| Compound | Symmetry | System | Method | Remark | Result |
|---|---|---|---|---|---|
| orthorhombic InAlO3 | Imma | under biaxial strain of +1% in the (010) plane | HSE06@PBE | - | calculated direct band gap 3.169 eV |
| orthorhombic Mn4Fe4CO | Pmmm | - | SevenNet-l3i5 (machine-learned potential) | doubtful: it relaxed to a cell whose proportions differ from the given one's by over 8% | cell volume per atom 9.8 A^3/atom |
| trigonal Ge3Sn | P3m1 | - | GFN1-xTB (tight binding) | without LO-TO splitting | ω_max(Γ) 239 cm^-1 |
| L12 FeCu3 | Pm-3m | - | optB88-vdW | not the ground state | calculated E_gap 0.00 eV |
| Ba2AlTaO6 | Fm-3m | - | WC | - | calculated E_gap 3.67 eV |
| WMoS4 | - | atomically thin sheet, uniaxial strain of +3% in the sheet plane, transverse to the shortest primitive vector, no Poisson relaxation | GGA-PBEsol | - | electron affinity (EA) 4.23 eV |
| cubic LiCd | Pm-3m | - | GGA-PBE | - | cell volume per atom 18.7 A^3/atom |
| LiAgF4 | P21/c | +4.5% uniaxial strain along [100] | PBE+D3(BJ) | doubtful | electron effective mass 3.42 m_0 |
| monoclinic TiVO4 | Pc | shear strain of +3.38% between the [001] and [010] directions | GGA-PBEsol | - | N(E) within ~0.4 eV of EF 0.374 states/eV per atom; spin polarization near the Fermi level 81.83 %; largest atomic spin magnetic moment 0.994 μ_B; ΔE vs. the undeformed cell 5.676 meV atom⁻¹; shear stress component 5.361 GPa |
| orthorhombic Ta3NbO10 | Amm2 | - | GGA-PBE | - | formation energy per atom -2.78 eV/atom |
| orthorhombic Ga2Al2AsP3 | Fmm2 | - | SevenNet-l3i5 (machine-learned potential) | - | cell volume per atom 21.4 A^3/atom |
| Hf3S5Se | - | atomically thin sheet | LDA | - | electron effective mass 0.38 m_0 |